Relaxed structures from a DFT study of interstitial He at the coherent twin boundary on (111) in BAs (F-43m); a rotation twin

They can include metastable forms, forms that only their symmetry keeps from distorting, and reference structures, such as a clean host or a free molecule. Many lattices were held, and may come from another functional. Learned potentials proposed many of the starting structures, and made any amorphous part.

A periodic cell with the fault and a point defect at one site (144 As, 144 B and 1 He atoms), relaxed in r2SCAN:
289
Lattice="10.1538 -5.8623 0 0 11.7246 0 0 0 33.2042" pbc="T T T"
As 8.444 -2.923 2.044
As 3.404 -0.012 2.035
As 5.093 2.94 2.045
As 1.692 2.953 2.035
As 10.134 5.85 2.036
As 1.691 8.773 2.044
As 6.771 0.001 2.05
As 10.15 -0.001 2.05
As 8.462 2.928 2.05
As 3.387 5.862 2.05
As 6.767 5.863 2.05
As 5.075 8.789 2.051
B 10.121 -3.891 2.729
B 5.085 -0.983 2.74
B 8.459 -0.974 2.742
B 10.151 1.949 2.742
B 3.417 1.972 2.729
B 6.774 1.953 2.742
B 1.692 4.894 2.74
B 5.079 4.888 2.742
B 8.454 4.88 2.74
B 3.386 7.812 2.742
B 6.764 7.815 2.742
B 1.692 10.709 2.73
He 1.693 0.977 3.432
As 6.765 -3.907 4.816
As 10.134 -3.898 4.832
As 5.075 -0.977 4.816
As 8.458 -0.975 4.816
As 3.404 1.965 4.832
As 6.773 1.955 4.816
As 1.692 4.883 4.816
As 5.08 4.888 4.817
As 8.463 4.886 4.816
As -0.001 7.812 4.816
As 3.385 7.811 4.816
As 1.692 10.724 4.832
B 6.767 -1.953 5.507
B 10.148 -1.948 5.513
B 1.692 0.976 5.547
B 5.085 0.978 5.513
B 8.462 0.977 5.508
B 3.39 3.914 5.513
B 6.772 3.909 5.507
B 10.15 3.9 5.513
B 1.692 6.836 5.508
B 5.078 6.839 5.508
B 8.453 6.84 5.514
B 3.388 9.762 5.513
As 3.387 -1.956 7.584
As 6.769 -1.954 7.58
As 1.692 0.976 7.6
As 5.079 0.976 7.583
As 8.462 0.977 7.58
As 0 3.911 7.583
As 3.385 3.911 7.583
As 6.77 3.908 7.58
As 10.152 3.906 7.584
As 1.693 6.839 7.58
As 5.077 6.839 7.58
As 8.459 6.839 7.584
B 5.079 -2.932 8.274
B 8.461 -2.93 8.273
B 3.388 -0.002 8.278
B 6.771 0 8.274
B 1.693 2.934 8.278
B 5.078 2.932 8.273
B 8.461 2.931 8.274
B 0 5.864 8.274
B 3.385 5.864 8.274
B 6.768 5.862 8.274
B 10.15 5.86 8.278
B 1.693 8.793 8.274
As 10.152 -5.863 10.37
As 5.078 -2.931 10.368
As 8.462 -2.93 10.367
As 3.387 -0.001 10.37
As 6.771 0 10.367
As 1.693 2.934 10.37
As 5.078 2.932 10.367
As 8.461 2.932 10.368
As 0 5.864 10.368
As 3.385 5.864 10.368
As 6.769 5.862 10.368
As 1.693 8.794 10.367
B 8.46 -4.884 11.064
B 3.386 -1.955 11.064
B 6.77 -1.954 11.064
B 1.693 0.977 11.063
B 5.078 0.978 11.064
B 8.462 0.978 11.064
B 0 3.909 11.064
B 3.386 3.909 11.064
B 6.769 3.909 11.064
B 1.692 6.84 11.064
B 5.077 6.84 11.064
B 0 9.77 11.064
As 8.462 -4.884 13.132
As 3.386 -1.953 13.132
As 6.77 -1.953 13.132
As 1.693 0.978 13.132
As 5.078 0.978 13.132
As 8.462 0.978 13.132
As 0.001 3.909 13.132
As 3.386 3.909 13.132
As 6.77 3.909 13.132
As 1.693 6.84 13.132
As 5.078 6.84 13.132
As 0.001 9.771 13.133
B 6.77 -3.907 13.822
B 1.693 -0.976 13.822
B 5.078 -0.976 13.822
B 8.462 -0.976 13.822
B 0.001 1.955 13.822
B 3.385 1.955 13.822
B 6.77 1.955 13.823
B 1.693 4.886 13.822
B 5.078 4.886 13.823
B 8.462 4.886 13.822
B 0.001 7.817 13.822
B 3.385 7.817 13.823
As 6.771 -3.907 15.894
As 1.693 -0.976 15.894
As 5.078 -0.975 15.894
As 8.462 -0.976 15.894
As 0.001 1.955 15.894
As 3.385 1.955 15.894
As 6.77 1.955 15.894
As 1.694 4.887 15.894
As 5.078 4.887 15.894
As 8.463 4.887 15.894
As 0.001 7.818 15.894
As 3.386 7.817 15.894
B 5.078 -2.93 16.584
B 8.463 -2.93 16.584
B 0.001 0.001 16.585
B 3.386 0.001 16.584
B 6.77 0.001 16.585
B 1.693 2.933 16.584
B 5.077 2.932 16.584
B 8.462 2.932 16.584
B 0.001 5.863 16.584
B 3.386 5.864 16.585
B 6.77 5.864 16.585
B 1.693 8.795 16.584
As 5.078 -2.93 18.656
As 8.462 -2.929 18.656
As 0.001 0.002 18.657
As 3.385 0.002 18.656
As 6.77 0.002 18.656
As 1.693 2.933 18.656
As 5.078 2.932 18.656
As 8.462 2.933 18.656
As 0.001 5.864 18.657
As 3.385 5.864 18.656
As 6.77 5.864 18.656
As 1.693 8.795 18.656
B 8.462 -4.884 19.347
B 3.385 -1.953 19.346
B 6.77 -1.953 19.346
B 1.693 0.979 19.347
B 5.077 0.979 19.347
B 8.462 0.978 19.347
B 0.001 3.91 19.347
B 3.385 3.91 19.346
B 6.77 3.91 19.346
B 1.693 6.841 19.347
B 5.078 6.841 19.347
B 0.001 9.772 19.346
As 8.462 -4.884 21.418
As 3.385 -1.953 21.418
As 6.769 -1.953 21.418
As 1.693 0.979 21.418
As 5.077 0.978 21.418
As 8.462 0.978 21.418
As 0 3.909 21.418
As 3.385 3.909 21.418
As 6.77 3.909 21.418
As 1.692 6.841 21.418
As 5.077 6.841 21.418
As 0 9.772 21.418
B 6.769 -3.907 22.109
B 1.692 -0.976 22.108
B 5.077 -0.976 22.108
B 8.462 -0.976 22.108
B 0 1.955 22.109
B 3.385 1.955 22.109
B 6.769 1.955 22.108
B 1.693 4.886 22.108
B 5.077 4.886 22.108
B 8.462 4.886 22.108
B 0 7.818 22.109
B 3.385 7.817 22.108
As 6.77 -3.907 24.179
As 1.693 -0.976 24.178
As 5.077 -0.976 24.179
As 8.462 -0.976 24.179
As 0 1.955 24.179
As 3.385 1.955 24.179
As 6.769 1.955 24.179
As 1.693 4.886 24.179
As 5.077 4.886 24.178
As 8.462 4.886 24.178
As 0 7.817 24.179
As 3.385 7.817 24.179
B 5.077 -2.93 24.87
B 8.462 -2.93 24.871
B 0 0.001 24.87
B 3.384 0.001 24.87
B 6.769 0.001 24.87
B 1.692 2.932 24.871
B 5.077 2.932 24.87
B 8.461 2.932 24.87
B 0 5.863 24.87
B 3.385 5.863 24.87
B 6.769 5.863 24.87
B 1.692 8.794 24.87
As 5.077 -2.931 26.963
As 8.462 -2.931 26.964
As 0 0 26.963
As 3.384 0 26.964
As 6.769 0.001 26.963
As 1.692 2.931 26.964
As 5.077 2.932 26.964
As 8.461 2.932 26.963
As 0 5.862 26.963
As 3.385 5.862 26.963
As 6.769 5.863 26.963
As 1.692 8.794 26.964
B 6.769 -3.907 27.658
B 1.692 -0.977 27.659
B 5.077 -0.977 27.658
B 8.461 -0.976 27.658
B 0 1.954 27.659
B 3.385 1.954 27.659
B 6.77 1.955 27.658
B 1.693 4.885 27.658
B 5.078 4.886 27.658
B 8.462 4.886 27.658
B 0 7.816 27.658
B 3.385 7.816 27.658
As 6.768 -3.908 29.726
As 5.076 -0.977 29.726
As 8.46 -0.977 29.726
As -0.001 1.954 29.728
As 3.384 1.953 29.728
As 6.77 1.954 29.726
As 1.692 4.884 29.726
As 5.078 4.885 29.726
As 8.462 4.885 29.726
As -0.001 7.815 29.726
As 3.384 7.814 29.726
As 1.692 10.746 29.728
B 8.46 -4.885 30.416
B 6.767 -1.954 30.416
B 10.152 -1.954 30.415
B 1.692 0.976 30.419
B 5.078 0.977 30.416
B 8.461 0.977 30.417
B 3.386 3.908 30.416
B 6.771 3.909 30.415
B 1.692 6.837 30.416
B 5.077 6.839 30.417
B 0 9.768 30.416
B 3.384 9.768 30.416
As 6.766 -1.954 32.487
As 10.151 -1.953 32.486
As 1.692 0.976 32.492
As 5.079 0.977 32.487
As 8.46 0.976 32.489
As 3.387 3.909 32.487
As 6.771 3.908 32.487
As 1.691 6.836 32.487
As 5.076 6.838 32.489
As 8.458 6.839 32.486
As -0.001 9.767 32.487
As 3.384 9.767 32.487
B 8.457 -2.93 33.176
B 3.39 -0.004 33.174
B 6.769 -0.001 33.18
B 10.152 0 33.18
B 1.692 2.936 33.174
B 5.081 2.933 33.177
B 8.461 2.929 33.181
B 3.385 5.862 33.18
B 6.768 5.862 33.181
B 10.148 5.858 33.174
B 1.692 8.788 33.177
B 5.076 8.791 33.181
